First-principles data

crystal; space group; system; functional; remark; ⁶⁹Ga isotropic hyperfine coupling [MHz]; Ga-69 dipolar hyperfine constant A_dip (A∥ = A_iso + 2A_dip) [MHz]
GaN; -; nearest-neighbor Ca_{Ga}–Sc_{Ga} pair, charge +1, spin 1, about Cs symmetry, nucleus: Ga with 4 N at 1.93 to 1.95 Å, 4.66 Å from the atom with the most spin, mean of 2 alike; HSE06; the isotropic part lacks core polarization; -5.58; 1.63
β-Ga2O3; C2/m; Ca on Ga's site next to F on O's site, charge +1, spin 1/2, on the O site with 3 Ga at a mean 1.91 Å and the Ga site with 6 O at a mean 2.00 Å, about C1 symmetry, nucleus: Ga with 6 O at 1.93 to 2.07 Å, 2.07 Å from the atom with the most spin; DD-PBE0 on HSE06 geometries; the isotropic part lacks core polarization; -42.8; -0.53